Calculated properties

formula & case & theory & remark & mean bond length of O bound to 4 cations (at the surface) [Å] & mean Bader charge of O bound to 4 cations (at the surface) [e] \\
\hline
a free-standing (-111) film of 5 cation layers cut from monoclinic (P21/c) HfO2 & with 1 × (3 O replaced by 2 N) on each face per 44 Å² cell & r2SCAN+rVV10 & not checked against measurements & 2.18 & -1.35 \\